{"formula": "Mg at the Σ3 (112)[1-10] symmetric tilt grain boundary (coherent twin) in bcc W", "case": "1.36 solute atoms per nm²", "xc": "DFT-PBEsol", "remark": "the same calculation in r2SCAN missed its lab check", "energy change on moving the solute from its most stable bulk W site to the most stable segregation site (negative if bound) [eV]": -0.04}